Task: estimate the r2SCAN result for InGeTaS5 (P-1).
Answer: theoretical dE_g/d ln V 2.91 eV and theoretical volume deformation potential of the minimum direct band gap 2.80 eV

Task: estimate the r2SCAN result for ZnBiO2F (P4mm, tetragonal).
Answer: theoretical dE_g/d ln V 2.59 eV and theoretical volume deformation potential of the minimum direct band gap 0.74 eV

Q: What does r2SCAN+U give for NiEuSrO2Br2 (I4mm, tetragonal)?
A: The theoretical dE_g/d ln V is -0.53 eV, the theoretical volume deformation potential of the minimum direct band gap is -0.39 eV and the volume dependence of the magnetic moment, ∂ln m/∂ln V is -0.01.

Q: What does r2SCAN give for MgBiO2F (P4mm, tetragonal)?
A: The theoretical dE_g/d ln V is 0.73 eV and the theoretical volume deformation potential of the minimum direct band gap is 1.36 eV.

Q: What does r2SCAN give for Bi6WO12 (R-3)?
A: The theoretical dE_g/d ln V is 3.12 eV and the theoretical volume deformation potential of the minimum direct band gap is 1.79 eV.

Task: estimate the r2SCAN+U result for Ge3MoF9 (Cc).
Answer: theoretical dE_g/d ln V 0.67 eV, theoretical volume deformation potential of the minimum direct band gap 0.75 eV and volume dependence of the magnetic moment, ∂ln m/∂ln V 0.01